[r²SCAN+rVV10 with HSE06 band edges] NaN₃(011̄2) on a rhombohedral Ga₂O₃(011̄2) substrate: valence band discontinuity ΔEv (positive if higher in NaN₃) = 0.45 eV, conduction band discontinuity ΔEc (positive if higher in NaN₃) = 1.05 eV
[r²SCAN+rVV10] R3m InSe(0001) on F-43m ZnSe(111)A: ideal work of separation (W_sep) = 0.36 J/m2, minimum distance across the interface d_min = 2.95 Å, potential step due to the interface dipole = -0.50 eV
[r²SCAN+rVV10 with HSE06 band edges] I4/mmm SrO2(001) on Fm-3m GeTe(110): valence band discontinuity ΔEv (positive if higher in SrO₂) = -1.82 eV, conduction band discontinuity ΔEc (positive if higher in SrO₂) = 2.61 eV
[r²SCAN+rVV10] CoAl(110) on B-ended MgB2(0001) (aluminium diboride structure): separation work = 4.74 J/m2, metal–substrate work of adhesion Wa (not exceeding 2σ_metal) = 4.74 J/m2, contact angle = 40 degrees, interfacial spacing d = 1.78 Å
[r²SCAN] crystalline Nb₃Mo/a-HfSiO₄ interface, with 7 O/nm² at the interface (remark: a learned potential made the glass): Φm,vac (separated metal slab) = 5.059 eV, unrelaxed work of separation = 2.148 J/m2
[r²SCAN+rVV10 with HSE06 band edges] P-3m1 SnS2(0001) on C2/m Zn2V2O7(021): valence band discontinuity ΔEv (positive if higher in SnS₂) = 1.28 eV, conduction band discontinuity ΔEc (positive if higher in SnS₂) = 0.11 eV
[r²SCAN with HSE06 band edges] interface between Pd₂B and SiGe(110) (remark: this method failed its lab check): Schottky barrier Φn = 0.73 eV, Schottky barrier Φp = 0.30 eV
[HSE06] H as an interstitial at the interface of Ge on Si0.25Ge0.75(001), 1.59×10¹⁴ per cm² (remark: the alloy is an ordered stand-in): dopant energy at the interface relative to that in bulk Si₀.₂₅Ge₀.₇₅ = 0.11 eV, segregation energy from bulk Ge = -0.06 eV, dopant energy in bulk Ge relative to bulk Si₀.₂₅Ge₀.₇₅ = 0.17 eV
[r²SCAN] crystalline NbW on amorphous HfO2 with 4.5 O/nm² between them (remark: a learned potential made the glass): Φm,vac (separated metal slab) = 5.056 eV, unrelaxed work of separation = 2.859 J/m2
[r²SCAN+rVV10] interface between Ag(111) and W₂C(101): separation work = 2.58 J/m2, metal–substrate work of adhesion Wa (not exceeding 2σ_metal) = 2.48 J/m2, contact angle = 0 degrees, interfacial spacing d = 2.07 Å
[r²SCAN+rVV10 with HSE06 band edges] interface between Pt(111) and Hf-terminated SrHfO₃(010): Schottky barrier Φn = 3.49 eV
[r²SCAN+rVV10] TaB₂(101̄1)/CuGaTe₂(110) interface (remark: this method failed a lab check: work of separation): ideal work of separation (W_sep) = 1.09 J/m2
[r²SCAN+rVV10] WN(0001)/Po(100) interface: ideal work of separation (W_sep) = 2.59 J/m2, minimum distance across the interface d_min = 2.76 Å, Φ(WN) − Φ(Po) = 0.81 eV
[r²SCAN+rVV10] Ti₆Ge₅(011)/1T'-MoTe₂(001) interface: ideal work of separation (W_sep) = 1.31 J/m2, minimum distance across the interface d_min = 2.65 Å, Φ(Ti₆Ge₅) − Φ(MoTe₂) = -0.77 eV
[r²SCAN+rVV10] Pa(110)/Cu₂HgSiTe₄(103) interface: minimum distance across the interface d_min = 2.66 Å, potential step due to the interface dipole = -0.88 eV
[r²SCAN] substitutional Zr on the Co site at the CoSi₂(001)/Si(001) interface with a half-filled Co layer, 1.69×10¹⁴ per cm² (remark: another sort of site lies lower; a lone dopant may differ; an idealized interface; this method failed its lab check): change in n-type Schottky barrier height (doped − undoped) = -0.46 eV
[r²SCAN with HSE06 band edges] interface between TiB and Si(100) (remark: this method failed its lab check): Schottky barrier Φn = 0.34 eV, Schottky barrier Φp = 0.77 eV
[r²SCAN+rVV10] Zr₅Te₄(110)/CaGa₄O₇(110) interface: minimum distance across the interface d_min = 2.02 Å, potential step due to the interface dipole = -0.34 eV
[r²SCAN+rVV10] CaCl₂O₄ homobilayer: work of adhesion (Wad) = 0.332 J/m2, tangential interface stiffness (Kt) = 38.9 GPa/nm, interlayer gap between outermost atomic planes = 1.850 Å
[r²SCAN+rVV10] Ni₂B(110)/YbSi₂(112̄0) interface: ideal work of separation (W_sep) = 3.99 J/m2, minimum distance across the interface d_min = 2.12 Å
[r²SCAN+rVV10] P-4m2 AlInAs2(112) [zincblende (110)] on Ia-3d Y3Al5O12(110): minimum distance across the interface d_min = 1.79 Å
[r²SCAN] interface between TaCr₂ and Si(110): energy per unit interface area = 0.69 J/m2
[r²SCAN] B in place of Si at the interface of TiSi(010) on Si(110), 1.59×10¹⁴ per cm² (remark: an idealized interface; this method failed its lab check): change in n-type Schottky barrier height (doped − undoped) = 0.03 eV
[r²SCAN with HSE06 band edges] interface between TaC and diamond(111) (remark: this method failed its lab check): Schottky barrier Φn = 4.61 eV, Schottky barrier Φp = 0.69 eV